DFT results

formula & system & method & remark & result \\
\hline
CH$_3$CH(CH$_3$)OH* → CH$_3$C(CH$_3$)OH* + H* on Ru(0001) at an hfac precoverage of 1.3 nm⁻² & 1.59 nm² cell, hfac: hexafluoroacetylacetonate & harmonic transition-state theory on rev-vdW-DF2 & this method missed its lab check on clean surfaces' barriers; any barrier to entering the layer is left out; may be too fast, as any rise to the separated fragments isn't counted & log10 of the reactive uptake coefficient at 300 °C, excluding site blocking by the layer -0.2 \\
surface reaction MoOCl$_4$_ads → MoOCl$_3$_ads + Cl_ads on Mo(110) with 14.3 × 10¹⁴ cm⁻² of preadsorbed Al & cell cross-section 1.12 nm^2 & harmonic transition-state theory on optB88-vdW//rev-vdW-DF2 & the same calculation in rev-vdW-DF2 missed its lab check on clean surfaces' barriers; may be too fast, as any rise to the separated fragments isn't counted & log10 of the probability of reaction per surface impingement from the gas at 300 °C 0.0 \\
the reaction Ir(cod)(Cp)* → Ir(Cp)* + cod* on Ir(211) precovered with 1.6 (Cp) per nm² & 1.82 nm² cell, cod: 1,5-cyclooctadiene & harmonic transition-state theory on rev-vdW-DF2 & this method missed its lab check on clean surfaces' barriers; the barrier may be far too high, as the path may not begin at the reactant's lowest pose; the path may rise further; any barrier to entering the layer is left out; only an estimate, as no saddle converged; may be too fast, as any rise to the separated fragments isn't counted & log10 of the reactive uptake coefficient at 300 °C, excluding site blocking by the layer -2.4 \\
the reaction W(CH3)6* → W(CH3)5* + CH3* on Si-terminated tetragonal WSi2(112) precovered with 3.2 N(CH3)2 per nm² & 1.24 nm² cell & harmonic transition-state theory on RPBE//rev-vdW-DF2 & may be too fast, as any rise to the separated fragments isn't counted & log10 of the reactive uptake coefficient at 300 °C, excluding site blocking by the layer -15.3 \\
SiCl$_4$(ads) → SiCl$_3$(ads) + Cl(ads) on Si-terminated NiSi$_2$(111), PF$_3$-precovered at 1.7 nm⁻² & cell cross-section 1.15 nm^2 & harmonic transition-state theory on r2SCAN+rVV10//rev-vdW-DF2 & the same calculation in rev-vdW-DF2 missed its lab check on clean surfaces' barriers; any barrier to entering the layer is left out; only an estimate, as no saddle converged; may be too fast, as any rise to the separated fragments isn't counted & log10 of the reactive uptake coefficient at 300 °C, excluding site blocking by the layer -5.2 \\
surface reaction CH$_3$CH$_2$I_ads → CH$_2$CH$_2$I_ads + H_ads on Rh(111) with 6.0 × 10¹⁴ cm⁻² of preadsorbed Cl & cell cross-section 1.01 nm^2 & harmonic transition-state theory on rev-vdW-DF2 & this method missed its lab check on clean surfaces' barriers; any barrier to entering the layer is left out & log10 of the reactive uptake coefficient at 300 °C, excluding site blocking by the layer -5.1 \\
reaction Ru(chd)(CO)3* → Ru(cyclo[CH2CHCHCHCHCH])(CO)3* + H* on Al-terminated RuAl(100) precovered with 1.9 CH3CH(CH2)CH3 per nm² & 1.61 nm² cell, chd: 1,3-cyclohexadiene & harmonic transition-state theory on r2SCAN+rVV10//rev-vdW-DF2 & the same calculation in rev-vdW-DF2 missed its lab check on clean surfaces' barriers; any barrier to entering the layer is left out; may be too fast, as any rise to the separated fragments isn't counted & log10 of the reactive uptake coefficient at 300 °C, excluding site blocking by the layer -2.4 \\
SiH$_3$Cl* → SiH$_3$* + Cl* over Si-terminated tetragonal MoSi$_2$(112) in the presence of 9.7 CO per nm² & cell cross-section 1.24 nm^2 & harmonic transition-state theory on r2SCAN+rVV10//rev-vdW-DF2 & the same calculation in rev-vdW-DF2 missed its lab check on clean surfaces' barriers; the layer has a lower arrangement that the search missed; the surface itself rearranges; counts from the reactant's rearranged layer; the top may be too high, as its layer is in a higher form than the reactant's; may include a further rebuilding of the surface; only an estimate, as no saddle converged & log10 of the reactive uptake coefficient at 300 °C, excluding site blocking by the layer -19.0 \\
the reaction SiH2I2* → SiHI2* + H* on Co/Si-terminated CoSi(100) precovered with 20.5 Co per nm² & 1.17 nm² cell & harmonic transition-state theory on optB88-vdW//rev-vdW-DF2 & the same calculation in rev-vdW-DF2 missed its lab check on clean surfaces' barriers; the saddle is mainly another motion than the bond's breaking; further bonds break past the saddle & log10 of the probability of reaction per surface impingement from the gas at 300 °C 0.0 \\
reaction Ti(CH3CH(CH3)O)4* → Ti(CH3CH(CH3)O)3* + CH3CH(CH3)O* on Si-terminated C54-TiSi2(111) precovered with 3.3 N(CH3)2 per nm² & cell cross-section 1.82 nm^2 & harmonic transition-state theory on RPBE//rev-vdW-DF2 & only an estimate, as no saddle converged; may be too fast, as any rise to the separated fragments isn't counted & log10 of the reactive uptake coefficient at 300 °C, excluding site blocking by the layer -35.4 \\
the reaction Ni(iPr-dad)2* → Ni(CH3CH(CH3)NCHCHNC(CH3)CH3)(iPr-dad)* + H* on Ni/Si-terminated NiSi(111) precovered with 3.9 I per nm² & 1.54 nm² cell, iPr-dad: 1,4-diisopropyl-1,4-diazabutadiene & harmonic transition-state theory on rev-vdW-DF2 & this method missed its lab check on clean surfaces' barriers; any barrier to entering the layer is left out; may be too fast, as any rise to the separated fragments isn't counted & log10 of the reactive uptake coefficient at 300 °C, excluding site blocking by the layer -2.0 \\
Al(CH$_3$)$_2$Cl_ads → Al(CH$_3$)Cl_ads + CH$_3$_ads on the Al/Ni-terminated (110) face of NiAl (areal density of preadsorbed Ni = 22.4 nm⁻²) & cell cross-section 0.94 nm^2 & harmonic transition-state theory on r2SCAN+rVV10//rev-vdW-DF2 & the same calculation in rev-vdW-DF2 missed its lab check on clean surfaces' barriers; the surface itself rearranges; may include the slab's own magnetism; may be too fast, as any rise to the separated fragments isn't counted & log10 of the probability of reaction per surface impingement from the gas at 300 °C 0.0 \\